MoReS4 [Pmma], sheet, 1 layer
functional: optB88-vdW
formation energy from the elements: -0.74 eV per atom

InSbTe3 [R3m]
functional: PBE+D3(BJ)
remark: doubtful
density of states within about 0.2 eV of the Fermi energy: 0.169 states/eV per atom

BN [Fmm2], sheet, 4 layers
functional: DFT (r2SCAN)
valence band maximum below the vacuum level: 5.92 eV

CoAl6 [Immm], (110) surface, 11.3 Å film
functional: DFT (PBE)
density of states within about 0.2 eV of the Fermi energy: 0.458 states/eV per atom

orthorhombic Cu2Ti [Cmcm, orthorhombic]
functional: r2SCAN+rVV10
remark: doubtful: it includes the strain energy of another functional's geometry
formation energy from the elements: -0.10 eV per atom

fcc Pd, (111)-oriented surface, 13.4 Å thick
functional: DFT (PBEsol)
specific surface energy: 1.65 J m-2
experiment: Pd (fcc, Fm-3m): mean surface energy 2.1 J/m²

orthorhombic ordered Hf0.5Zr0.5Si [Pmc2_1, orthorhombic], (010)-oriented surface, 5.3 Å thick
functional: PW91
density of states within about 0.2 eV of the Fermi energy: 1.058 states/eV per atom

monoclinic Hf2In2O7 [C2/m, monoclinic]
functional: DFT (PBEsol)
electron effective mass: 0.46 m_0

tetragonal ordered Hf0.5Ti0.5CuSi2 [P4mm, tetragonal]
functional: DFT (PBEsol)
calculated band gap: 0.00 eV

vysotskite (PdS), Se incorporated on the S sublattice, site fraction 1/16
functional: DFT (PBEsol)
calculated electronic gap between occupied and empty levels: 0.000 eV

monoclinic Si3CGe2 [Cm, monoclinic]
functional: r2SCAN+D3(BJ)-ATM
density of states within about 0.4 eV of the Fermi energy: 0.069 states/eV per atom

trigonal BeMgO2 [P3m1, trigonal], (11-20)-oriented surface, 4.5 Å thick
functional: DFT (LDA)
CBM depth below vacuum: 2.54 eV

monoclinic Ba2SbVO6 [Pm, monoclinic]
functional: DFT (PBEsol)
lattice parameter a: 3.992 Å
lattice constant b: 6.310 Å
lattice constant c: 7.203 Å
calculated density: 5.168 g/cm3
mean nearest-neighbour (NN) spacing: 1.999 Å
cell angle beta (conventional cell): 105.8 degrees

monoclinic GaInO3 [Cm, monoclinic], neutral In vacancy (4-fold site), calculated in a cell of 30 atoms
functional: DFT (PBEsol)
total spin moment per cell: 3 Bohr magnetons
largest local spin magnetic moment μ_spin: 0.654 Bohr magnetons

monoclinic ordered W0.5Mo0.5Te2 [C2/m, monoclinic], two-dimensional structure, number of layers: 1
functional: DFT (LDA)
CBM depth below vacuum: 3.85 eV

SnGe2Se3 [Cm], (010) surface, 4.0 Å film
functional: GLLB-SC
calculated band gap: 2.14 eV